- InAlO3 (R-3, no. 148): DFT-r2SCAN valence-band separation Ev1 − Ev2 0.01 eV
- LiTlAgBr3 (P21/m, no. 11): r²SCAN+rVV10 valence-band separation Ev1 − Ev2 0.00 eV
- Cs3Y2ScSe6 (C2/m, no. 12): r²SCAN+rVV10 valence-band separation Ev1 − Ev2 0.00 eV
- Rb4InSbBr12 (P4/mmm, no. 123): r²SCAN+rVV10 valence-band separation Ev1 − Ev2 0.09 eV
- Ba4As2O (Cmce, no. 64): r²SCAN+rVV10 valence-band separation Ev1 − Ev2 0.03 eV
- PON (Cc): DFT-r2SCAN valence-band separation Ev1 − Ev2 0.44 eV
- Ca2PbZrO6 (R3, no. 146): DFT-r2SCAN valence-band separation Ev1 − Ev2 0.00 eV
- NaHfO(PO4) (C2/c): DFT-r2SCAN valence-band separation Ev1 − Ev2 0.18 eV